First-principles data

Q: What does r²SCAN give for Ag$_3$CdCl$_8$Na$_3$ (space group R$\bar{3}$m)?
A: The electron density-of-states effective mass is 0.39 m_0, the N$_c$ at 300 K is 6.2e+18 per cm³, the energy separation to the next conduction band is 1.15 eV, the effective mass of holes is 4.2 m_0, the hole DOS mass m$_{dh}$ is 9.7 m_0 and the effective valence band density of states (300 K) is 7.6e+20 per cm³.

Task: estimate the r²SCAN result for LaPd$_3$Zn$_9$ (space group C2/m).
Answer: 3d orbital population per Zn atom (occupied states) 10 and DOS-weighted average of E − E$_F$ over occupied Zn 3d states -7.49 eV